Computed values

DFT (r2SCAN) run on orthorhombic NiPdY3 in Pnnm finished: E_f = -0.5 eV/atom
DFT (r2SCAN) run on monoclinic zinc pyrosulfate (ZnS2O7) in P2_1/c finished: mean atomic volume = 15 Å³/atom
HSEsol run on trigonal magnesium difluoride (MgF2) in P-31m finished: calculated smallest direct gap = 9.43 eV, mass density = 3.28 g cm⁻³, decomposition energy (negative if stable) = 41 meV/atom; vs measured: MgF2 (P42/mnm): band gap = 12.2 eV, density = 3.148 g/cm³ (theoretical density)
DFT (r2SCAN) run on MgZr4O9 in C2/m finished: E_f = -3.6 eV/atom